First-principles data

formula  symmetry  case  method  result
MgHg2ZnTe4  R3m  -  HSE06 hybrid DFT  DOS near EF (about ±0.2 eV) 0.349 states/eV per atom
PdSnS2Te  C2/m  -  r²SCAN+rVV10  volumetric mass density 5.275 g/cm3; average distance from each atom to its closest neighbor 2.441 Å; lattice parameter a 15.32 Å; lattice parameter b 3.730 Å; unit-cell parameter c 9.897 Å; β (conventional cell) 111.8 degrees
Fe4S5  Cmcm  -  DFT (PBEsol)  formation energy per atom -0.36 eV atom⁻¹
CrPt4Ni3  I4/mmm  -  r2SCAN meta-GGA  net magnetization 0.81 μB/atom
Cu7PtIn  Imm2  -  r2SCAN meta-GGA  computed E_gap 0.00 eV
HfRhCuZn  I-4m2  -  OFR2  DOS near EF (about ±0.2 eV) 0.381 states/eV per atom; mean magnitude of the group velocity on the Fermi surface 2.583 10⁵ m/s
Ta2Ru4CoNi  P4/mmm  -3% uniaxial strain along [001]  HSE06 hybrid DFT  computed E_gap 0.00 eV
V5Se4  I4/m  +4.5% uniaxial strain along [100]  DFT (PBEsol)  volume per atom 15.7 Å3/atom